{"compound": "β-Si3N4(0001) surface without terminating groups", "system": "etch step SOCl2(g) → Cl (on 1 Si) + SOCl (on 1 N and 1 Si) (SOCl2 breaking its S-Cl bond), 1.50 nm² surface cell", "method": "HSE06-D3(BJ)//r2SCAN+rVV10", "remark": "a lower product lies off this path; the surface is metastable, as it has a lower form", "computed energy gap Eg of the thin slab with its surface states after reaction, before product desorption [eV]": 2.58}